DFT results

Crystal; Space group; Case; Method; Remark; Net magnetic moment [μB per atom]
Heusler MnRh2Si; -; -; PBEsol; -; 1.15
LiLu2RuO6; P21/c, #14; -1.6% uniaxial strain parallel to [010]; PBEsol; -; 0.30
NiVF6; R-3, #148; -; r2SCAN; not the ground state; 0.38
TaCo; Pm-3m; on the lattice of VCo; mTASK; -; 0.89